According to r2SCAN, an In atom (bonded to 6 O; 2.99 Å from the defect) at interstitial H (charge -1; as a hydroxyl; nearest metals Ga at 2.5 Å, In at 2.7 Å, In at 2.8 Å, In at 3.0 Å and In at 3.1 Å) in amorphous ternary oxide containing indium and gallium in a mole ratio of 2 to 1 (remark: such values missed their lab check, which had only other elements; a learned potential made the glass; it may ionize in a larger cell; metals trap two of the electrons, and in HSE06 such forms are almost never as stable as charge +1; includes a lasting rearrangement of the glass) has a ¹¹⁵In quadrupolar coupling constant C_Q of 318 MHz and a quadrupolar asymmetry of 0.17. At the r2SCAN level, an In atom (neighbours O at 2.02, 2.08, 2.13, 2.14 and 2.27 Å; nearest metal Zn at 3.02 Å; 1.92 Å from the defect) at an O vacancy (charge +2; the missing O was bonded to 3 In; nearest metals In at 1.9 Å, In at 2.1 Å, In at 3.0 Å, In at 3.6 Å and In at 3.7 Å) in amorphous In-Zn oxide (In:Zn = 5:1) (remark: such values missed their lab check, which had only other elements; a learned potential made the glass; includes a lasting rearrangement of the glass) shows a ¹¹⁵In quadrupolar coupling constant C_Q of -199 MHz and a quadrupolar asymmetry of 0.52. According to LAK on r2SCAN geometries, an In atom (bonded to 6 O; 2.82 Å from the defect) at interstitial H (charge +1; as a hydroxyl; nearest metals In at 2.4 Å, In at 2.6 Å, In at 2.6 Å, In at 2.8 Å and In at 2.9 Å) in amorphous ternary oxide containing indium and gallium in a mole ratio of 3 to 1 (remark: such values missed their lab check, which had only other elements; a learned potential made the glass) has a ¹¹⁵In quadrupolar coupling constant C_Q of -195 MHz.